interstitial Si near the interface of SiO2 on Si(001) (model 3), a-SiO<sub>2</sub>, 4.2 Å from interface 1, bonding 4 O (charge +2) / 3 O + 1 Si (charge 0) by r2SCAN meta-GGA (remark: one site in one model; one charge is only metastable; the defect moves or rebonds away from this site; the same calculation in HSE06 missed its lab check) → ε(+2/+1) − E<sub>VBM</sub>, Si -1.12 eV, ε(+1/0) − E<sub>VBM</sub>, Si -0.09 eV
a regular Si-Si bond with added 2 H near the interface of Si4O5N2 on Si(001), 0.1 Å into the amorphous Si4O5N2 from interface 2 by r2SCAN meta-GGA (remark: one site in one model; a metastable level in HSE06; the passivant doesn't stay bonded at the defect; the defect moves or rebonds away from this site; includes a wider rearrangement of the stack; the same calculation in HSE06 missed its lab check) → ε(+2/+1) − E<sub>VBM</sub>, Si 0.21 eV
H interstitial near the interfaces of a HfO<sub>2</sub>/SiO<sub>2</sub>/Si(001) gate stack, amorphous SiO<sub>2</sub> side, 1.4 Å from Si/SiO<sub>2</sub> interface 1 at the upper Si(001) face, +1 charge state bonded to 2 Si, -1 state to 1 Si by HISS (remark: one site in one model; its rebonding leaves an atom further out short of a bond; the same calculation in HSE06 missed its lab check) → ε(0/-1) − E<sub>VBM</sub>, Si 1.14 eV